Computed values

1. AgHg2AlTe4 (space group I-42m): HSE06 hybrid DFT calculated minimum direct band gap 0.91 eV